When Ga substituting for Ti in Ti2Ag (I4/mmm) (1 in 18) is calculated with DFT-PBEsol, the substitution energy is -0.55 eV.

When substitutional Ge on the P site (next to 4 Ga) in Ga₅AlP₄Sb₂ (Pmm2, #25) (substitution level 1/8) is calculated with DFT (r2SCAN), the unit-cell parameter a is 4.004 Å, the b lattice parameter is 12.13 Å, the unit cell dimension c is 5.713 Å, the average distance from the impurity site to the 4 nearest atoms is 2.430 Å and the ΔV/V (per-atom volumes) is 0.940 %.

We ran BEEF-vdW on CuIn (P4/mmm) and found that its near-Fermi-level density of states (DOS, window half-width ≈ 0.4 eV) is 0.359 states/eV per atom.

We ran DFT-PBEsol on a (110)-oriented slab of YPtPdIn (~12 Å thick) and found that its near-Fermi-level density of states (DOS, window half-width ≈ 0.2 eV) is 0.541 states/eV per atom.

We ran PBEsol+SOC on Sr₃FeSn₂O₉ (P3̄m1, #164) and found that its near-Fermi-level density of states (DOS, window half-width ≈ 0.4 eV) is 0.244 states/eV per atom, its maximum local spin moment is 3.161 μ_B and its highest atom-resolved orbital moment m_L in absolute value is 0.011 μ_B.

When Ni₃Bi₂Te₂ (C2/m, #12) is calculated with PET-OMat-S (machine-learned potential), the G_H is 30.22 GPa, the polycrystalline Young's modulus (Hill) is 79.85 GPa, the Poisson's ratio ν_H in the Hill approximation is 0.321, the longitudinal sound velocity v_l (polycrystalline) is 3.470 km s⁻¹, the polycrystalline transverse sound velocity is 1.780 km s⁻¹ and the Debye temperature (elastic) is 214.7 K.

When the Ti₅CuAl₄ (101) surface (P4/mmm, #123) (11.1 Å thick film) is calculated with DFT (LDA), the electron work function is 3.55 eV.

We ran GAM on neutral Ni on the Pt site in Fe₂Pt₂PdNi₃ (P4mm, #99) (supercell of 32 atoms) and found that its near-Fermi-level density of states (DOS, window half-width ≈ 0.4 eV) is 0.883 states/eV per atom, its spin polarisation of the electronic states near the Fermi level is -62.40 %, its total magnetization of the cell is 38.83 μ_B and its maximum local spin moment is 3.312 μ_B.

We ran DFT-PBEsol on the V₈Sn (101) surface (I4/mmm, #139) (11.5 Å thick film) and found that its E_surf is 2.42 J m-2.

When neutral Zr on the Ti site in Hf₃ZrTi₂N₆ (P4/mmm, #123) (supercell of 48 atoms) is calculated with DFT (r2SCAN), the near-Fermi-level density of states (DOS, window half-width ≈ 0.4 eV) is 0.373 states/eV per atom.

We ran DFT-PBEsol on a neutral interstitial N atom in Pd₆AgBi (P4/mmm, #123) (supercell size: 32 atoms, reference: pure elements) and found that its formation energy is 2.14 eV.

We ran PET-MAD-S 1.6 (machine-learned potential) on the Pt₆Ga₈Si (0001) surface (R3̄, #148) (10.5 Å thick film) and found that its E_surf is 1.19 J m-2.